{"formula": "CuZnP2O7", "sg": "C2", "xc": "r²SCAN", "electron mass (along b) [m_e]": 5.8, "electron mass (at 18° from [101]) [m_e]": 8.9}
{"formula": "Cd3In2Se3S3", "sg": "R3", "xc": "r²SCAN+rVV10", "electron mass (in the ab plane) [m_e]": 0.22, "electron mass (along c) [m_e]": 0.17}
{"formula": "Ca2BrClF2", "sg": "P4mm", "xc": "r²SCAN+rVV10", "electron mass (in the ab plane) [m_e]": 0.54, "electron mass (along c) [m_e]": 1.4}
{"formula": "Rb2Cd2Po2S", "sg": "C2/m", "xc": "r²SCAN+rVV10", "electron mass (along b) [m_e]": 0.14, "electron mass (normal to the bc plane) [m_e]": 0.16, "electron mass (along c) [m_e]": 0.23}